First-principles data

[LDA] Ruddlesden-Popper Ba4Ti3O10, (001) film at -2% biaxial strain, space group I4/mmm, the ideal Ruddlesden-Popper cell's axes a ≤ b, single domain at 0 K and fixed strain (remark: the same calculation in r2SCAN+rVV10 missed its lab check; functionals disagree on whether it's polar; the soft mode is very sensitive to the pseudopotentials): lowest principal static dielectric constant = 53.5, median eigenvalue of the static permittivity tensor εs = 128, largest principal static dielectric constant = 128
[DD-r2SCAN + one-dimensional multiphonon theory with HSE06 coupling] alpha-quartz SiO2 [P3221], Zr on Si's site next to Zr on Si's site, net spin 0 μB at charge 0 and 1 μB at charge -1, in a metastable form at charge 0 (remark: the same atoms are lower as another defect; the pair isn't bound at some charges; the carrier changes its orbital on the way; from an extrapolated curve; near or past the s-wave limit, so it only shows fast capture; such values missed their lab check badly, and real capture can be far faster): direct NMP electron capture cross section, 300 K, charge state 0 = 1.3e-13 cm²
[TASK on r2SCAN geometries] Nb_Ga-doped α-Ga2O3 (R-3c) at 6.25% Ga-site occupancy (2.6×10^21 cm^-3), without spin-orbit coupling, periodic arrangement of neutral dopant atoms, undoped bulk r2SCAN cell dimensions (remark: not checked against measurements): electron–dopant coupling strength (RMS matrix element × cell volume, Δk = 0.86 Å⁻¹, 1.91 eV from the CB edge) = 21 eV Å³
[ωB97M-V//r2SCAN+rVV10] GaF3(01-12) with a single GaF3 unit added, reaction Ga(OCH3)* + 2 F* → GaF2(OCH3)(g) at the added Ga atom (originally bonded to 6 F), 2.01 nm² supercell (remark: not checked against measurements; a state may be metastable): etch product desorption energy = 3.46 eV
[r2SCAN with half a core hole] a-InZnO (In:Zn = 2:1), O atom (neighbours In at 2.15 Å (which has 6 O), In at 2.16 Å (5 O), In at 2.22 Å (6 O), Zn at 2.39 Å (5 O)), sample 5, generated by quenching, no defect introduced, smeared by 1 eV, energy axis anchored to the peak position measured for ZnO (remark: not checked against measurements; a learned potential made the glass): O K-edge σ_abs at peak 1 of 3 = 1.15 Mb, O K-edge absorption cross section at the 2nd of 3 peaks = 0.85 Mb, O K-edge XANES peak cross-section (peak 3 of 3) = 0.52 Mb
[RPBE on r2SCAN geometries] hexagonal N1 Ta1 [P-6m2], Re_i center (remark: not checked against measurements): dissolution energy of Re, referenced to bulk Re = 13.07 eV
[r2SCAN] polar orthorhombic Hf0.5Zr0.5O2 (space group 29) with a cation-site Sn fraction of 6.25%, biaxially strained (+2%) (001) film, single Hf15Zr15Sn2O64 SQS, coherent polarization reversal, O-crossing path through Pbcm (cation planes traversed) (remark: not checked against measurements): polarization reversal barrier = 183.0 meV per formula unit, ΔE(reversed − initial), same dopant site occupancy = 0.9 meV per formula unit, spontaneous polarisation along c, taken as half the switched charge = 77.1 μC cm⁻²
[r2SCAN] MgZnO2 (Pmc21) with Ge on 6.25% of the Mg sites (1.3×10²¹ cm⁻³), ordered alloy, periodic array of neutral dopants, at the undoped r2SCAN lattice, no spin-orbit coupling (remark: not checked against measurements; the valence band edge is ill-defined): energy shift upon doping of the lowest component of the split valence band maximum = -0.086 eV, VBM spectral weight (lowest split component) = 63 %, doping shift ΔEv of the second-lowest-energy component of the split VB edge = 0.197 eV, spectral weight carried by the second-lowest component of the split valence band maximum = 24 %
[r2SCAN+rVV10 on rescaled r2SCAN geometries] Ti2AlC [P63/mmc], interstitial N, most stable site, N next to 3 Al and 2 Ti, N taken from N2 gas (remark: not checked against measurements): solution energy E_sol excluding zero-point energy = -1.59 eV, ZPE-corrected solution energy (ZPE from r2SCAN) = -1.57 eV
[r2SCAN+rVV10] rhombohedral Bi2Se3 [R-3m], Ge on Se's site, on the 6c site with 3 Bi neighbours at a mean 2.85 Å (remark: this charge state isn't settled): Q_Bader(Ge), q = +4 = 0.65 e, Q_Bader(Ge), q = +3 = 0.61 e, Q_Bader(Ge), q = 0 = 0.03 e, Q_Bader(Ge), q = -1 = -0.11 e, Q_Bader(Ge), q = -2 = -0.15 e
[r2SCAN] tetragonal rutile SnO2, Mo_Sn center, N↑ − N↓ equivalent to 0 μB at q = +2 and 1 μB at q = +1 (remark: such values missed their lab check): lattice relaxation energy in charge state +2, starting from the relaxed structure of charge state +1 = 0.76 eV, SHR in charge state +2, from the geometry of charge state +1 = 17, effective phonon energy ħΩ in charge state +2, along the +2/+1 configuration coordinate = 37 meV, lattice relaxation energy in charge state +1, starting from the relaxed structure of charge state +2 = 0.78 eV, SHR in charge state +1, from the geometry of charge state +2 = 17, effective phonon energy ħΩ in charge state +1, along the +2/+1 configuration coordinate = 37 meV
[r2SCAN ΔSCF on r2SCAN+rVV10 geometries] clean (111) surface of aluminum, surface Al atom (bonded to 6 Al, and to C of the adsorbate; 0.6 Å above the adsorbate-free surface's top heavy atom) beside reacted GaEt3 (split into C4H10Ga (on Al) and C2H5 (on Al)), 0.91 nm⁻² coverage (remark: its lab check passed, but had no case like this; other products may be lower): Al 2p3/2 BE (vs. EF, one-point calibration to experiment) = 72.47 eV, Al 2p3/2 core-level shift with respect to the substrate line = -0.18 eV, initial-state component of the Al 2p3/2 binding energy shift with respect to the substrate line = -0.27 eV, core-hole screening contribution to the Al 2p3/2 BE shift relative to the substrate signal = 0.09 eV
[RPBE//rev-vdW-DF2] the reaction CH2CH(CH)O* → CH2CHO* + CH* on Pt(111): forward barrier Ea,fwd, referenced to the adsorbed reactant = 0.56 eV
[r2SCAN] ferroelectric LiNbO3 [R3c], K on Nb's site: nearest-neighbour distance dNN of K (neighbour: O), charge -2 = 2.35 angstrom, off-center distance of the K dopant, charge state -2 = 0.45 angstrom, nearest-neighbour distance dNN of K (neighbour: O), charge -4 = 2.31 angstrom, off-center distance of the K dopant, charge state -4 = 0.19 angstrom
[harmonic transition-state theory on optB88-vdW//rev-vdW-DF2] dissociation of adsorbed Si2H6 into SiH3SiH2* and H* on Si-terminated WSi2(112) (tetragonal phase) bearing 9.6 CO per nm², supercell area of 1.24 nm² (remark: the same calculation in rev-vdW-DF2 missed its lab check on clean surfaces' barriers; the layer has a lower arrangement that the search missed; the surface itself rearranges; counts from the reactant's rearranged layer; the search may have missed a lower arrangement of the layer; may include a further rebuilding of the surface; the layer is metastable): log10 γ (reaction probability per gas-phase collision with the surface, no blocking by the layer, 300 °C) = -15.9
[LAK on r2SCAN geometries] bulk BP (F-43m) in which Si substitutes for 3.12% of the B (N_Si = 1.3×10²¹ cm⁻³), without spin-orbit coupling, periodic arrangement of neutral dopant atoms, undoped bulk r2SCAN cell dimensions (remark: the same calculation in HSE06 missed its lab check): optical effective mass of the undoped host in the rigid-band approximation at the same electron concentration = 0.416 mₑ, unscreened Drude plasma frequency of the pure host with equivalent rigid-band electron doping = 2.11 eV
[LAK on r2SCAN geometries] a-GaZnO (Ga:Zn = 2:1), O atom (bonded to 2 Ga and 2 Zn; 3.16 Å from the defect) at an O vacancy holding one H (charge +1; as H on metal; the missing O was bonded to 3 Ga; nearest metals Ga at 1.7 Å, Ga at 2.1 Å, Ga at 3.0 Å, Ga at 3.0 Å and Zn at 3.1 Å) (remark: such values missed their lab check; a learned potential made the glass): electric quadrupole coupling constant C_Q of the O-17 nucleus = 3.01 MHz
[RPBE//rev-vdW-DF2] elementary step AlClI* → AlCl* + I* on D0₂₃-type ZrAl3(110) with Al termination: forward barrier Ea,fwd, referenced to the adsorbed reactant = 0.10 eV
[DD-PBE0 on HSE06 geometries] baddeleyite (ZrO2), N_O-Nb_Zr complex, charge -1, spin 1/2, on the O site with 4 Zr at a mean 2.21 Å, about C1 symmetry, nucleus: O with 3 Zr at 2.13 to 2.25 Å and 1 Nb at 2.28 Å, 2.28 Å from the atom with the most spin: ¹⁷O Fermi contact term = -1.27 MHz, ¹⁷O anisotropic hfi parameter (A∥ − a)/2 = -2.85 MHz, eQV_zz/h at the ¹⁷O nucleus = 0.54 MHz, Voronoi spin population of the atom = 0.023 electrons
[transition-state theory on rev-vdW-DF2//r2SCAN+rVV10] (OH + H)/AlN(10-10) (1 OH per top Al site, 1 H per top N site), etch step *Al + *OH + HF(g) + H2O(g) → *Al-F + H2O(g) + H2O(g) (HF turning OH into H2O, with H2O as the proton's relay), cell area 0.93 nm² (remark: not checked against measurements; the products lie above the transition state; the surface is metastable, as it has a lower form): log base 10 of the per-second reaction rate constant of the adsorbed species at 25 °C = 7.6, log base 10 of the per-second reaction rate constant of the adsorbed species at 250 °C = 9.6, log base 10 of the per-second reaction rate constant of the adsorbed species at 600 °C = 10.7
[harmonic transition-state theory on optB88-vdW//rev-vdW-DF2] H atom transfer from adsorbed Ni(C2H5)Cl to the Al-terminated NiAl(100) surface, leaving Ni(C2H4)Cl* (remark: the same calculation in rev-vdW-DF2 missed its lab check on barriers; the barrier may be too low, as DFT didn't follow the whole path): log10(k1/s⁻¹), forward step, T = 200 °C = 9.3, log10(k1/s⁻¹), forward step, T = 300 °C = 9.9, log10(k1/s⁻¹), forward step, T = 400 °C = 10.4, log10 of the reverse reaction rate per site in s⁻¹ at unit coverages and 300 °C = 5.6
[r2SCAN] F_O-doped α-Ga2O3 (R-3c) at 4.17% O-site occupancy (2.6×10^21 cm^-3), without spin-orbit coupling, periodic arrangement of neutral dopant atoms, undoped bulk r2SCAN cell dimensions (remark: the same calculation in HSE06 missed its lab check): m*_opt ∥ c (undoped host, rigid bands, same n) = 0.563 mₑ, Drude effective mass transverse to the c axis of the dopant-free host with the same number of electrons in rigid bands = 0.526 mₑ
[r2SCAN] MoP [P-6m2], free-standing 1.66 nm diameter [10-10] nanowire, 84 atoms per repeat, as Mo42P42 (remark: magnetic here, unlike the bulk, perhaps spuriously; functionals differ widely on its moments): N(EF) = 0.631 states/(eV atom)
[HSE06 ΔSCF on r2SCAN geometries] amorphous In-Ga-Zn oxide (In:Ga:Zn = 1:4:1), Ga atom (neighbours O at 1.81, 1.87, 1.93, 2.03 and 2.05 Å; nearest metal Ga at 2.88 Å; 2.51 Å from the defect) at interstitial H (charge +1; as a hydroxyl; nearest metals Ga at 2.5 Å, Ga at 2.5 Å, Ga at 2.8 Å, Ga at 2.8 Å and In at 3.0 Å) (remark: not checked against measurements; a learned potential made the glass; without the cell's charged background, about 0.2 eV higher per unit of positive charge): Ga 2p core-level shift (CLS) from the mean Ga binding energy in the pristine film = -0.23 eV